At the r²SCAN level, the (10-10) surface of UAu2 [P6/mmm] (4.1 Å film) (remark: not the ground state; doubtful: it includes the strain energy of another functional's geometry) shows a surface formation energy of 1.28 J/m^2.

According to LDA, a (0 1 0) slab of TiNi5 [Cmmm] (21.1 Å thick) (remark: doubtful: it includes the strain energy of another functional's geometry) has a surface formation energy of 2.98 J/m^2.

At the LDA level, a (0 0 1) slab of ScNbGe [P4/nmm] (14.8 Å thick) (remark: doubtful: it includes the strain energy of another functional's geometry) shows a surface formation energy of 1.23 J/m^2.

According to PET-OMat-S+D3(BJ) (machine-learned potential), a (11-20) slab of ordered Mg0.2Cd0.6Zn0.2Te [R3m] (9.0 Å thick) has a surface formation energy of 0.38 J/m^2.

According to r2SCAN+D4, the (100) surface of CdZn4O5 [I-4] (7.3 Å film) has a surface formation energy of 1.68 J/m^2.

According to r²SCAN, a (1 0 0) slab of GaAl2AsSb2 [I-4m2] (8.5 Å thick) has a surface formation energy of 0.65 J/m^2.

At the PBEsol level, the (0001) surface of La2Pt6Zn [P-3m1] (6.1 Å film) shows a surface formation energy of 1.02 J/m^2.

At the HSE06 level, the (001) surface of CaCrO3 [Pnma] (10.5 Å film) (remark: not the ground state; doubtful: it includes the strain energy of another functional's geometry) shows a surface formation energy of 1.09 J/m^2.

According to HSE06, a (0001) slab of hexagonal lanthanum bromide (11.1 Å thick) has a surface formation energy of 0.28 J/m^2.

At the PBEsol level, a (0 1 0) slab of Sc5As4Se [Immm] (5.4 Å thick) shows a surface formation energy of 0.75 J/m^2.

According to LDA, a (0 1 0) slab of In2O3 (indium oxide) [Pbcn] (11.1 Å thick) (remark: doubtful: it includes the strain energy of another functional's geometry) has a surface formation energy of 1.63 J/m^2.

At the r2SCAN+SOC level, a (1 1 0) slab of Sc3MoN4 [P2/c] (7.9 Å thick) (remark: doubtful: it includes the strain energy of another functional's geometry) shows a surface formation energy of 2.17 J/m^2.